Simulation summary

r2SCAN+rVV10 gives vacancy-compensated Sr-doped Pca2₁ ZrO$_2$, Sr on 3.12% of cation sites and vacancies on 1.56% of O sites ((001)-oriented film at -3% biaxial strain, single Zr$_{31}$SrO$_{63}$ special quasirandom structure) (remark: not checked against measurements) a calculated bandgap (counting any defect levels) of 4.1 eV. transition-state theory on rev-vdW-DF2//r2SCAN+rVV10 predicts that the reaction H2(g) + CH3* → H* + CH4(g) (exchange with a surface group; the molecule's H atom bonds to the surface group's C atom, and the rest of the molecule stays on the surface) at a surface Ga atom on otherwise clean GaAs(110) surface (adjacent As-H group, surface supercell of 1.35 nm²) (remark: not checked against measurements) has a log10 of the gas-surface reaction rate in s⁻¹ per free site at a reactant gas pressure of 1 Torr and 400 °C of -6.4, a log10 of the gas-surface reaction rate in s⁻¹ per free site at a reactant gas pressure of 1 Torr and 550 °C of -4.7 and a log10 of the gas-surface reaction rate in s⁻¹ per free site at a reactant gas pressure of 1 Torr and 700 °C of -3.4. CCSD(T)//PBE0-D3(BJ) predicts that the gas-phase reaction Hf(iBu)Cl3 → HfHCl3 + Me2C=CH2 (remark: not checked against measurements; the saddle lies below the separated products) has a Δ‡H at 298 K (one step) of 106.9 kJ/mol. r2SCAN+rVV10 gives Al$_{0.75}$Sc$_{0.25}$N with 16.7% cation-site In doping in the layered-hexagonal (h-BN-type) phase, layers held planar (zero stress, one Al$_{28}$Sc$_{12}$In$_8$N$_{48}$ special quasirandom structure (SQS)) a volume per cation site of 22.87 Å³ and a c/a lattice parameter ratio of 1.270. r2SCAN+rVV10 on rescaled r2SCAN geometries gives interstitial H in TiN (space group Fm-3m) (another low site, H next to 1 N, 1.00 Å from the nearest ideal N site) (remark: not checked against measurements) an E − E$_{ref}$ (no ZPE, ref. = most stable site in r2SCAN, with H adjacent to 4 Ti + 4 N) of 0.16 eV. r2SCAN+rVV10 gives a C atom (bonded to 2 H, C and S) of intact adsorbed EtSH on amorphous InGaZnO4 with 6.9 OH per nm² (coverage 0.86 per nm²) (remark: one small patch, and a learned potential made the glass; the surface is metastable, as it has a lower form) a C–H bond length of 1.09 angstrom, a r(C-C) of 1.52 angstrom, a C–S bond length of 1.83 angstrom and a vertical offset Δz from the highest non-H atom of the pre-adsorption surface of 1.3 angstrom. rev-vdW-DF2 gives Mo(321) with adsorbed CC(O)CC(C)O a q$_{ads}$ (Bader) of -3.32 e, a work function change upon adsorption at one adsorbate per 1.11 nm² of 0.29 eV and a highest unscaled harmonic adsorbate frequency ω$_{max}$ of 1376 1/cm. PBEsol on rescaled r2SCAN geometries gives chlorine trapped by the silicon vacancy in cubic RuSi (ruthenium monosilicide) (space group Pm-3m) (Cl with 8 Ru and 6 Si neighbors, incl. vacancy formation, μ_Cl from HCl with H$_2$ released, μ_Si from pure Si) (remark: not checked against measurements) an E$_{sol}$ (no ZPE) of 4.83 eV and a heat of solution with the ZPE correction calculated in r2SCAN of 4.82 eV. ωB97X-D3(BJ) predicts that gaseous ZnEt2(OMe2)⁻ (doublet, in loosely held pieces, anion of: (dimethyl ether)diethylzinc) (remark: more diffuse functions might bind the anion more; the ion is at best metastable) has a zero-point energy of 5.665 eV. DFT-LDA predicts that vacancy-compensated La-doped Pca2₁ Hf$_{0.5}$Zr$_{0.5}$O$_2$, La on 6.25% of cation sites and vacancies on 1.56% of O sites (zero stress, one Hf$_{15}$Zr$_{15}$La$_2$O$_{63}$ special quasirandom structure (SQS)) has a mean static k value at fixed strain of 23.7, a static dielectric tensor component ε$_{11}$ at fixed strain, with 1 along the long axis a of 20.9, a constant-strain static dielectric constant, b-axis component of 25.1 and a κ along the polar axis c (static, fixed strain) of 25.1. transition-state theory on HSE06-D3(BJ)//r2SCAN+rVV10 with a ωB97M-V cluster correction predicts that the etch step (*O)3Si(OH) + HCl(g) → (*O)3SiCl + H2O(g) (HCl replacing OH) on α-quartz SiO2(10-10) with 7.6 vicinal silanols per nm² (periodic slab with a lateral area of 1.31 nm²) (remark: r2SCAN+rVV10 missed its lab check on barriers) has a log₁₀[r(1 Torr, 25 °C)/s⁻¹] for reaction from the gas phase (r per free site) of -17.6, a log₁₀[r(1 Torr, 250 °C)/s⁻¹] for reaction from the gas phase (r per free site) of -9.2, a log₁₀[r(1 Torr, 600 °C)/s⁻¹] for reaction from the gas phase (r per free site) of -4.7, a base-10 logarithm of the first-order rate constant in s⁻¹ for reaction of the adsorbed reactant at 25 °C of -13.9, a base-10 logarithm of the first-order rate constant in s⁻¹ for reaction of the adsorbed reactant at 250 °C of -2.8 and a base-10 logarithm of the first-order rate constant in s⁻¹ for reaction of the adsorbed reactant at 600 °C of 3.1. B2GP-PLYP-D3(BJ)//ωB97X-D3(BJ) predicts that the gas-phase dissociative ionization e⁻ + Si(SiMe3)F3 → Si(SiMe3)F2⁺ + F + 2 e⁻ (remark: not checked against measurements) has an E$_{th}$ (thermochemical, 0 K) of 13.50 eV.